Crystal, Space group, Case, Functional, Remark, Result
"ZnO:Sc (P63mc, [Sc] = 2.6×10²¹ cm⁻³, 6.25% of Zn sites)", -, "periodic array of neutral dopants, at the undoped r2SCAN lattice, no spin-orbit coupling", TASK on r2SCAN geometries, the same calculation in HSE06 missed its lab check, "Burstein–Moss shift ΔEBM (undoped host, rigid bands, same electron concentration) 1.948 eV; optical effective mass m*_opt from rigidly filling the undoped host's conduction band with as many electrons 0.559 m0; unscreened ħω_p (undoped host, rigid bands, same electron concentration) 2.55 eV"
clean Sc2O3(111) slab with the bixbyite structure, -, "reaction Sc(acac)3* + 3 H* (on O) → Sc vacancy holding 3 H + Sc(acac)3(g) at a top Sc atom (originally bonded to 5 O), 1.67 nm² cell", HSE06-D3(BJ)//r2SCAN+rVV10, not checked against measurements; a state may be metastable; the last uptake includes an O atom's return to its site, etch product desorption energy 3.77 eV
interstitial F in amorphous In-Ga oxide (In:Ga = 1:1), -, "at a site where it rests at charge -1 as a fluoride ion, with F bonded to Ga at 2.02 Å, Ga at 2.06 Å, In at 2.40 Å, Fermi level at the conduction band minimum, against ½F2", HISS, a learned potential made the glass; not checked against measurements; one site in one model, E_f (q = -1) -3.51 eV
freestanding rutile-type TiO2 (P42/mnm) nanosheet with (100) faces and a thickness of 10 cation layers, -, bare, one-shot HSE06 on r2SCAN+rVV10 orbitals and geometries, not checked against measurements; one-shot gaps come out too wide in this compound; the k-mesh can miss a band edge, electron affinity from the bulk band edge for the surface with the higher vacuum level 4.62 eV; electron affinity measured from the bulk EC to the lower of the two surface vacuum levels 4.59 eV
"amorphous SiO2 with a methylated surface, used as a model of SiOCH, having 2.8 Si-CH3 and 1.4 OH per square nanometer", -, "(1,3-cyclohexadiene)(p-cymene)ruthenium adsorbed, 1.45 nm² cell, gas at 10 Pa", transition-state theory on rev-vdW-DF2//r2SCAN+rVV10, not checked against measurements; one patch of a glass that a learned potential made; the slab may have a lower form, "log10 of the equilibrium site occupancy (fraction of sites) by the intact molecule at 250 °C, neglecting reactions -8.5"
Ru, P63/mmc, "H migration by the interstitial mechanism, no tunneling, in the slowest direction, within the (001) plane", RPBE + harmonic transition-state theory on rescaled r2SCAN geometries and vibrations, the same calculation in r2SCAN missed its lab check on activation energies, "log10 diffusivity (m²/s, T = 100 °C) -15.5; log10 diffusivity (m²/s, T = 400 °C) -11.3; log10 diffusivity (m²/s, T = 800 °C) -9.3; Arrhenius activation energy Ea of diffusion at 400 °C 0.70 eV; log₁₀[D₀/(m² s⁻¹)] at 400 °C -6.0"
pre-reaction complex of the gas-phase protolysis MoCl4 + N2H4 → Mo(NH2NH)Cl3 + HCl, -, triplet, ωB97X-D3(BJ), -, "S − ΣS(free reactants) at 298 K, 1 bar -157.3 J/(mol K); total Hirshfeld charge of the reactant 1 fragment -0.21 e; fragment spin population of reactant 1 1.97"
amorphous phosphosilicate with a 1:8 phosphorus-to-silicon atom ratio (represented by Si32P4O74), -, "reaction P=O + NH3 → P(NH2)-OH of one molecule with one P=O bond, at one 1.45 Å bond picked as typical, with the attacked P bonded to 4 O, and the double bond's O to 1 P", rev-vdW-DF2 on r2SCAN+rVV10 geometries, "barely checked against measurements; the glass is a bond-switching model; probably about 0.2 eV too low, to judge by coupled cluster on molecules", transition-state energy relative to the gas-phase molecule and pristine glass 1.33 eV; activation energy Ea from the lowest-energy pre-reaction state at the bond 1.70 eV